Computed values

rhombohedral CaCrF<sub>6</sub> (R-3) by r2SCAN meta-GGA => calculated min. direct gap 0.85 eV
trigonal KY<sub>2</sub>SbTe<sub>2</sub> (P-3m1) by HSE06 hybrid DFT => calculated min. direct gap 2.04 eV